DFT results

formula, symmetry, case, functional, remark, result
Cd2NF, "R-3m, No. 166", -, DFT (r2SCAN), -, DOS near E_F (about ±0.2 eV) 0.123 states/eV per atom
intermetallic AlCu, "P4/mmm, No. 123", -, PBE+rVV10L, -, DOS near E_F (about ±0.2 eV) 0.338 states/eV per atom; Fermi velocity averaged over the Fermi surface 9.553 10⁵ m/s
intermetallic AgHg, "P213, No. 198", -, DFT-PBEsol, -, DOS near E_F (about ±0.2 eV) 0.276 states/eV per atom
TlSbPBr, R3m, -0.8% biaxial strain in the (0001) plane, DFT-PBE, -, DOS near E_F (about ±0.2 eV) 0.129 states/eV per atom
GeHg2SnO5, "P3m1, No. 156", at a pressure of 1.5 GPa, PBE+D3(BJ), -, DOS near E_F (about ±0.2 eV) 0.192 states/eV per atom
WNbCSi, "R3m, No. 160", "biaxial ε_∥ = +1.2%, (0001) plane", DFT-PBEsol, -, DOS near E_F (about ±0.2 eV) 0.771 states/eV per atom; Fermi velocity averaged over the Fermi surface 3.935 10⁵ m/s; E(ε) − E(0) 2.250 meV atom⁻¹; mean in-plane stress σ_∥ (positive = tensile) 2.271 GPa
Ru5Ni3Ag2, Cmmm, -, RPBE, -, DOS near E_F (about ±0.2 eV) 1.356 states/eV per atom
intermetallic Ru3Pt, "P-6m2, No. 187", -, revPBE, -, DOS near E_F (about ±0.2 eV) 1.052 states/eV per atom
CoNiSi4, R-3m, +1.5% uniaxial strain along [0001], DFT (LDA), -, DOS near E_F (about ±0.2 eV) 0.179 states/eV per atom; E(ε) − E(0) 2.475 meV atom⁻¹; applied uniaxial stress (σ > 0 for tension) 4.246 GPa
NbIr3, Pm-3m, at 7.5 GPa, DFT (LDA), -, DOS near E_F (about ±0.2 eV) 0.375 states/eV per atom; Fermi velocity averaged over the Fermi surface 6.405 10⁵ m/s
VSnSe2S2, P3m1, -, DFT (r2SCAN), -, DOS near E_F (about ±0.2 eV) 0.346 states/eV per atom; spin polarisation in the vicinity of the Fermi level 74.16 %; largest atomic spin magnetic moment 1.396 Bohr magnetons
intermetallic YPt5, "P6/mmm, No. 191", -, DFT-PBEsol, -, DOS near E_F (about ±0.2 eV) 0.720 states/eV per atom
C54 TiSi2, -, -, DFT-PBEsol, -, DOS near E_F (about ±0.2 eV) 0.373 states/eV per atom
vanadium tungsten nitride VWN2, "Imm2, No. 44", -1% [100] uniaxial strain, r2SCAN+rVV10, -, DOS near E_F (about ±0.2 eV) 0.499 states/eV per atom; Fermi velocity averaged over the Fermi surface 4.078 10⁵ m/s
tetragonal WSi2, I4/mmm, -, PBEsol+SOC, -, DOS near E_F (about ±0.2 eV) 0.085 states/eV per atom
strontium iron ruthenium oxide SrFeRu2O6, "Fm-3m, No. 225", -, DFT-PBE, doubtful, DOS near E_F (about ±0.2 eV) 1.690 states/eV per atom
ordered Zr0.5Ti0.5Si, "P21/m, No. 11", "biaxial ε_∥ = -4.5%, (100) plane", DFT (r2SCAN), -, DOS near E_F (about ±0.2 eV) 0.279 states/eV per atom
intermetallic YHg, "Pm-3m, No. 221", "biaxial ε_∥ = -2%, (001) plane", LDA (VWN), -, DOS near E_F (about ±0.2 eV) 1.178 states/eV per atom; Fermi velocity averaged over the Fermi surface 3.177 10⁵ m/s
LaYTi2O6, P4/mmm, -, DFT-PBEsol, -, DOS near E_F (about ±0.2 eV) 0.387 states/eV per atom
Ti2NbVN4, C2/m, +0.8% biaxial strain in the (100) plane, DFT-PBE, -, DOS near E_F (about ±0.2 eV) 0.474 states/eV per atom
tantalum niobium nitride TaNbN, "P4/nmm, No. 129", -, DFT-PBE, -, DOS near E_F (about ±0.2 eV) 0.573 states/eV per atom
vanadium niobium oxide VNbO4, "Cmmm, No. 65", "biaxial ε_∥ = -2%, (100) plane", AM05, -, DOS near E_F (about ±0.2 eV) 0.545 states/eV per atom; spin polarisation in the vicinity of the Fermi level 81.50 %; largest atomic spin magnetic moment 1.451 Bohr magnetons
zirconium molybdenum nitride ZrMoN2, "R-3m, No. 166", -, WC, -, DOS near E_F (about ±0.2 eV) 0.527 states/eV per atom; Fermi velocity averaged over the Fermi surface 4.874 10⁵ m/s
titanium tungsten germanide TiWGe, "P-62m, No. 189", "biaxial ε_∥ = +0.5%, (11-20) plane", DFT (r2SCAN), -, DOS near E_F (about ±0.2 eV) 0.776 states/eV per atom; E(ε) − E(0) 0.554 meV atom⁻¹; mean in-plane stress σ_∥ (positive = tensile) 1.101 GPa